Computed values

a-InGaZnO (In:Ga:Zn = 1:3:6), Zn atom (bonded to 4 O at 1.92 to 2.17 Å), undefected host, quenched structure no. 3; r2SCAN with semicore states (remark: such values missed their lab check; a learned potential made the glass); quadrupole coupling C_Q of ⁶⁷Zn 30.4 MHz
film of SiO2 on (110) Si0.75Ge0.25 fully strained to Si, O atom (bonded to 2 Si at 1.61 to 1.62 Å with an angle of 153°; 2.5 Å from the defect's centre; 4.9 Å into the amorphous SiO2 from the interface) at an O vacancy (charge 0; 5.5 Å into the amorphous SiO2 from the interface) in a stack; PBEsol ΔSCF on HSE06 geometries (remark: atoms' shifts narrowly missed their lab check; one small model of the interface); core-level O 1s binding-energy shift (relative to the mean line inside the amorphous SiO2 without the defect) -0.10 eV; initial-state part of the O 1s shift (relative to the mean line inside the amorphous SiO2 without the defect) 0.08 eV; final-state (screening) part of the O 1s shift (relative to the mean line inside the amorphous SiO2 without the defect) -0.18 eV
amorphous Si3N4 surface with 4.3 NH2 nm⁻² and 4.3 NH nm⁻², reaction N-H* + MoCl5 → N-MoCl4* + HCl at a full inhibitor layer of butylamine (bound by BuNH2 → C4H11N*; 1.7 per nm²), less one molecule per cell,, surface cell area 1.16 nm²; optB88-vdW//r2SCAN+rVV10 (remark: not checked against measurements; its edge-sharing tetrahedra may be unusually reactive; one patch of a glass that a learned potential made; the slab has a lower form); reaction energy (from the separated reactants to the adsorbed products) -1.88 eV
an isolated pair of neutral B and Ge atoms, lowest electronic state found, spin-unrestricted; scalar-relativistic r2SCAN; net number of unpaired spins (0.35 Å apart) 1; net number of unpaired spins (0.4 Å apart) 1; net number of unpaired spins (0.45 Å apart) 1; net number of unpaired spins (0.5 Å apart) 1; net number of unpaired spins (0.6 Å apart) 1; net number of unpaired spins (0.7 Å apart) 1
amorphous Ga-Zn oxide (Ga:Zn = 1:1), O atom (bonded to 3 Ga at 1.83 to 2.00 Å), defect-free, quenched sample 2; HSE06 on r2SCAN geometries (remark: such values missed their lab check; a learned potential made the glass); quadrupole coupling C_Q of ¹⁷O -2.71 MHz
gas-phase reaction W(OMe)6 + NH3 → W(NH2)(OMe)5 + MeOH; r2SCAN-D4//PBE0-D3(BJ) (remark: not checked against measurements); reaction enthalpy at 298 K 52.3 kJ/mol
SiO2/Si(110), Si dangling bond (backed by three Si, a centre of the Pb family) near the interface, 1.0 angstroms inside the silicon from interface 1; DFT (r2SCAN) (remark: one site in one model; the same calculation in HSE06 failed its lab check); transition level above valence band of Si (0/-1) 0.66 eV
rutile (110) TiO2/SnO2 SL, repeat unit of 1 then 1 cation planes, zero applied stress, Pm symmetry, ideal rutile parent-cell axes, a ≤ b; DFT (PBEsol) (remark: the same calculation in PBEsol on the r2SCAN+rVV10 structure missed its lab check); optical permittivity along a 5.15; optical permittivity along b 5.15; optical permittivity along c 6.23